We ran vdW-DF-cx on the InN (110) surface (space group F-43m) (14.1 Å film) (remark: doubtful: it includes the strain energy of another functional's geometry) and found that its surface energy is 1.59 J/m2. We ran PBE+D4 on the (101) surface of θ-Al2Cu (space group I4/mcm) (3.8 Å film) and found that its work function is 4.47 eV. We ran r²SCAN on the monoclinic HfO2 (001) surface (13.1 Å film) and found that its ionization energy is 7.36 eV. We ran PW91 on Ga substituting for Si (site 5 of 13) in GeSi13 (space group R3m) (2.56% Ga) and found that its theoretical gap between filled and empty levels is 0.000 eV.